r2SCAN meta-GGA gives RbNa(IO3)2 (space group Pc) a density of 4.33 g/cm³, an energy above competing phases of 34 meV/atom and a cohesive energy of 3.09 eV/atom.

HSE06 hybrid DFT predicts that AgHCO3 (space group P-1) has a theoretical band gap of 3.33 eV.

In the lab, AlF3 (R-3c) shows a static permittivity of 6. r²SCAN+rVV10 predicts that alpha-AlF3 (space group R-3c) has a static dielectric constant of 4.8.

HSE06 hybrid DFT predicts that GaGeSe (space group R-3m) has a theoretical band gap of 0.85 eV.

HSE06 hybrid DFT gives NeAs2 (space group P63/mmc) a theoretical least direct gap of 2.76 eV.

r²SCAN+rVV10 gives PdBr2F (space group Immm) a width of the clear window above the lowest plasmon of 3.56 eV, a width of the hyperbolic range of photon energy of 0.90 eV, a chroma C* of 2, a lightness L* of 74, a redness a* of -2 and a yellowness b* of 0.00.

r2SCAN meta-GGA predicts that ordered Mg0.2Zn0.8Ag (space group P21) has a density of 8.56 g/cm³, an energy above competing phases of -10 meV/atom, a cohesive energy of 2.29 eV/atom and a states at Fermi level of 0.17 per eV per atom.

r²SCAN, from the optical spectrum predicts that HfSb (space group Cmcm) has a plasma energy of the free electrons of 2.28 eV.

DFT (PBE) predicts that SrMgIn4P4 (space group R-3m) has a volume of 25.2 Å³ per atom.

r2SCAN meta-GGA predicts that MgCoB (space group Pnma) (remark: the magnetic order is undecided) has a magnetic moment of 0.00 μB per atom.

a fit to the RPA's screening (on r²SCAN's bands) predicts that BaAg2GeS4 (space group I-42m) has an inverse range of the screening of 1.28 Å⁻¹.

optB86b-vdW gives AgAuBr4 (space group I4/mcm) a volume of 27.2 Å³ per atom.

r²SCAN+rVV10 predicts that BaCdTe2 (space group P21/c) has a magnetic moment of 0.00 μB per atom.

r2SCAN meta-GGA predicts that Sm3Ga5TiO14 (space group P3) has a volume of 12.4 Å³ per atom.

r2SCAN meta-GGA predicts that ScGe (space group Cmcm) has a density of 5.12 g/cm³, an energy above competing phases of -40 meV/atom, a cohesive energy of 4.84 eV/atom and a states at Fermi level of 0.47 per eV per atom.

r²SCAN+rVV10 gives KLiBe2F6 (space group I-42d) (remark: without LO-TO splitting) a highest zone-center phonon of 1010 cm⁻¹.